Simulation summary

1. CF2 adsorbed on the bare a-Al2O3 surface (a = amorphous), coverage 0.90 per nm², reacted: split into CF (on Al and O) and F (on Al), 1 C-F bond opened: rev-vdW-DF2//r2SCAN+rVV10 (remark: not checked against measurements; one small patch, and a learned potential made the glass; other products may be lower) reactive adsorption energy from the gas (negative if exothermic) -3.38 eV